First-principles data

Calculations on NaBaP (P6̄2m) with r²SCAN + spin-orbit coupling yield a Seebeck coefficient S (undoped, DOS scattering, 600 K) of -251 μV/K.

With r²SCAN + spin-orbit coupling, we obtain for Sr₄SbNTe (Cmcm) (remark: The undoped crystal's own electrons and holes change the coefficient by 10 μV/K or more up to 10¹⁹ per cm³ at 900 K, and the second set's often at heavier doping and lower temperature too. Those values hang on the gap, and on giving electrons and holes the same relaxation time. r2SCAN usually makes a gap too narrow. HSE06 gives these bands a gap of 1.09 eV) a Seebeck coefficient S (undoped, DOS scattering, 300 K) of -764 μV/K.

With HSE06 + spin-orbit coupling, we obtain for Rh2UO6 (P42/mnm) (remark: The electrons are so heavy that they may hop rather than move in bands, which the calculation assumes) a Seebeck coefficient S (undoped, DOS scattering, 900 K) of 1027 μV/K.

With r²SCAN + spin-orbit coupling, we obtain for SrMg₂Bi₂ (P3̄m1) (remark: The undoped crystal's own electrons and holes change the coefficient by 10 μV/K or more up to 10¹⁸ per cm³ at 600 K and up to 10¹⁹ at 900 K, and the second set's often at heavier doping and lower temperature too. Those values hang on the gap, and on giving electrons and holes the same relaxation time. r2SCAN usually makes a gap too narrow. HSE06 gives these bands a gap of 0.50 eV) a Seebeck coefficient S (undoped, DOS scattering, 300 K) of -220 μV/K and a Seebeck coefficient S (undoped, DOS scattering, 600 K) of 174 μV/K.

With r²SCAN + spin-orbit coupling, we obtain for CaIrIn₄ (Pmma) (remark: The undoped crystal's own electrons and holes change the coefficient by 10 μV/K or more up to 10²¹ per cm³ at 300 K, up to 10²¹ at 600 K and up to 10²¹ at 900 K, and the second set's often at heavier doping and lower temperature too. Those values hang on the overlap, and on giving electrons and holes the same relaxation time. HSE06 gives these bands no gap) a Seebeck coefficient S (undoped, DOS scattering, 300 K) of -7 μV/K and a Seebeck coefficient S (undoped, DOS scattering, 600 K) of -15 μV/K.

With HSE06 + spin-orbit coupling, we obtain for Y₂CuInS₄ (Cmcm) a Seebeck coefficient S (undoped, DOS scattering, 600 K) of 331 μV/K.

With r²SCAN + spin-orbit coupling, we obtain for La₄As₂O₄S₅ (P1) a Seebeck coefficient S (undoped, DOS scattering, 900 K) of 176 μV/K.

Calculations on SnI2 (C2/m) with HSE06 + spin-orbit coupling yield a Seebeck coefficient S (undoped, DOS scattering, 900 K) of -852 μV/K.

Calculations on LiBaP (P63/mmc) with r²SCAN + spin-orbit coupling yield a Seebeck coefficient S (undoped, DOS scattering, 600 K) of 171 μV/K and a Seebeck coefficient S (undoped, DOS scattering, 900 K) of 7 μV/K.

Calculations on Ba₃AlP₃ (Cmce) with HSE06 + spin-orbit coupling yield a Seebeck coefficient S (undoped, DOS scattering, 600 K) of -866 μV/K.

Calculations on Ga₂S₃ (R3̄m) with HSE06 + spin-orbit coupling yield a Seebeck coefficient S (undoped, DOS scattering, 600 K) of -841 μV/K and a Seebeck coefficient S (undoped, DOS scattering, 900 K) of -568 μV/K.

Calculations on chalcopyrite ZnGeSb₂ (I4̄2d) with HSE06 + spin-orbit coupling yield a Seebeck coefficient S (undoped, DOS scattering, 300 K) of -447 μV/K and a Seebeck coefficient S (undoped, DOS scattering, 900 K) of -23 μV/K.

Calculations on C₆H₄BrCu₂N₅ (Cc) with r²SCAN + spin-orbit coupling (remark: The undoped crystal's own electrons and holes change the coefficient by 10 μV/K or more up to 10¹⁸ per cm³ at 900 K, and the second set's often at heavier doping and lower temperature too. Those values hang on the gap, and on giving electrons and holes the same relaxation time. r2SCAN usually makes a gap too narrow) yield a Seebeck coefficient S (undoped, DOS scattering, 600 K) of 207 μV/K and a Seebeck coefficient S (undoped, DOS scattering, 900 K) of 29 μV/K.

With r²SCAN + spin-orbit coupling, we obtain for Y₃CuGeSe₇ (P6₃) a Seebeck coefficient S (undoped, DOS scattering, 600 K) of -664 μV/K.

Calculations on La₂AuP₂O (C2/m) with HSE06 + spin-orbit coupling yield a Seebeck coefficient S (undoped, DOS scattering, 600 K) of 57 μV/K.

Calculations on Sm3AlC (Pm-3m) with hybrid DFT (HSE06) yield a Seebeck coefficient S (undoped, DOS scattering, 300 K) of 13 μV/K, a Seebeck coefficient S (undoped, DOS scattering, 600 K) of -18 μV/K and a Seebeck coefficient S (undoped, DOS scattering, 900 K) of -40 μV/K.

With HSE06 + spin-orbit coupling, we obtain for RhSi₃P₃ (P2₁) a Seebeck coefficient S (undoped, DOS scattering, 900 K) of 3 μV/K.

With r²SCAN + spin-orbit coupling, we obtain for rock-salt PbSe (Fm-3m) (remark: The undoped crystal's own electrons and holes change the coefficient by 10 μV/K or more up to 10¹⁸ per cm³ at 300 K, up to 10¹⁹ at 600 K and up to 10²⁰ at 900 K, and the second set's often at heavier doping and lower temperature too. Those values hang on the gap, and on giving electrons and holes the same relaxation time. r2SCAN usually makes a gap too narrow. HSE06 gives these bands a gap of 0.14 eV) a Seebeck coefficient S (undoped, DOS scattering, 300 K) of -11 μV/K and a Seebeck coefficient S (undoped, DOS scattering, 900 K) of -19 μV/K.

Calculations on CIPS (CuInP2S6) (Cc) with r²SCAN + spin-orbit coupling yield a Seebeck coefficient S (undoped, DOS scattering, 900 K) of -1035 μV/K.

With HSE06 + spin-orbit coupling, we obtain for MnAlSi (Pnma) a Seebeck coefficient S (undoped, DOS scattering, 900 K) of -608 μV/K.

With r²SCAN + spin-orbit coupling, we obtain for GaS (P6̄m2) a Seebeck coefficient S (undoped, DOS scattering, 900 K) of 538 μV/K.

Calculations on Sn₂Sb₂Te₄S (P3̄m1) with HSE06 + spin-orbit coupling yield a Seebeck coefficient S (undoped, DOS scattering, 600 K) of 19 μV/K and a Seebeck coefficient S (undoped, DOS scattering, 900 K) of 8 μV/K.

Calculations on Sc₂Rh₅SiB₂ (P4/mbm) with r²SCAN + spin-orbit coupling (remark: The undoped crystal's own electrons and holes change the coefficient by 10 μV/K or more up to 10²¹ per cm³ at 300 K, up to 10²¹ at 600 K and up to 10²¹ at 900 K, and the second set's often at heavier doping and lower temperature too. Those values, of which some even have their sign reversed, hang on the overlap, and on giving electrons and holes the same relaxation time. r2SCAN can close a real gap. HSE06 gives these bands no gap) yield a Seebeck coefficient S (undoped, DOS scattering, 300 K) of -6 μV/K.

With r²SCAN + spin-orbit coupling, we obtain for BaP₄Te₂ (Pnma) (remark: The undoped crystal's own electrons and holes change the coefficient by 10 μV/K or more up to 10¹⁸ per cm³ at 900 K, and the second set's often at heavier doping and lower temperature too. Those values hang on the gap, and on giving electrons and holes the same relaxation time. r2SCAN usually makes a gap too narrow. HSE06 gives these bands a gap of 1.64 eV) a Seebeck coefficient S (undoped, DOS scattering, 600 K) of -882 μV/K.

Calculations on IrSi₃P₃ (P2₁) with HSE06 + spin-orbit coupling yield a Seebeck coefficient S (undoped, DOS scattering, 900 K) of -619 μV/K.

Calculations on HgCdTeS (R3m) with HSE06 + spin-orbit coupling yield a Seebeck coefficient S (undoped, DOS scattering, 300 K) of -52 μV/K, a Seebeck coefficient S (undoped, DOS scattering, 600 K) of -50 μV/K and a Seebeck coefficient S (undoped, DOS scattering, 900 K) of -51 μV/K.

With HSE06 + spin-orbit coupling, we obtain for InGa3N4 (P3m1) a Seebeck coefficient S (undoped, DOS scattering, 900 K) of -1013 μV/K.

Calculations on TaO₂ (I4₁/a) with HSE06 + spin-orbit coupling yield a Seebeck coefficient S (undoped, DOS scattering, 600 K) of -851 μV/K.

With r²SCAN + spin-orbit coupling, we obtain for Ba₄Bi₂O (I4mm) (remark: The undoped crystal's own electrons and holes change the coefficient by 10 μV/K or more up to 10¹⁸ per cm³ at 600 K and up to 10¹⁹ at 900 K, and the second set's often at heavier doping and lower temperature too. Those values hang on the gap, and on giving electrons and holes the same relaxation time. r2SCAN usually makes a gap too narrow. HSE06 gives these bands a gap of 0.49 eV) a Seebeck coefficient S (undoped, DOS scattering, 300 K) of 19 μV/K and a Seebeck coefficient S (undoped, DOS scattering, 600 K) of 8 μV/K.

Calculations on Ba₂SrBN₃ (P4/mmm) with HSE06 + spin-orbit coupling yield a Seebeck coefficient S (undoped, DOS scattering, 900 K) of -976 μV/K.

With r²SCAN + spin-orbit coupling, we obtain for Al₃BC (P6₃/mmc) (remark: The undoped crystal's own electrons and holes change the coefficient by 10 μV/K or more up to 10¹⁸ per cm³ at 600 K and up to 10¹⁹ at 900 K, and the second set's often at heavier doping and lower temperature too. Those values hang on the gap, and on giving electrons and holes the same relaxation time. r2SCAN usually makes a gap too narrow. HSE06 gives these bands a gap of 0.99 eV) a Seebeck coefficient S (undoped, DOS scattering, 300 K) of -895 μV/K.

With HSE06 + spin-orbit coupling, we obtain for CaYCuSeS₂ (Cmcm) a Seebeck coefficient S (undoped, DOS scattering, 900 K) of -832 μV/K.